Computed values

Crystal & Symmetry & System & Functional & Remark & Result \\
\hline
PdIn & P4/mmm & Hg replacing In (Hg_In), 6.25% Hg doping, +1% biaxial strain in the (001) plane & PBEsol & doubtful & DOS within ~0.4 eV of E_F 0.387 states/eV per atom \\
ordered SnSe1.25S0.75 & P1 & - & PBEsol & - & volume per atom 29.4 A^3/atom \\
MgCdSe2 & Pmn21 & (110) surface, 7.6 Å film & HSE06@PBE & - & IP 6.13 eV \\
FeCo2Pt & C2/m & - & PET-OMat-S (machine-learned potential) & - & volume per atom 11.9 A^3/atom \\